According to r2SCAN, an ordered alloy formed by replacing 1 out of every 8 In atoms with Mg in indium(III) phosphide (F-43m) (In₇MgP₈ (F-43m), uncharged cell, pure shear stress on (111) along [11-2], other stresses zero) has a distance between the In-P neighbours that the load stretches most (at 36.8% shear strain) of 2.660 Å, a distance between the In-P neighbours that the load stretches most (at 38.5% shear strain) of 2.674 Å, a distance between the In-P neighbours that the load stretches most (at 40.2% shear strain) of 2.695 Å and a distance between the In-P neighbours that the load stretches most (at 42% shear strain) of 2.725 Å.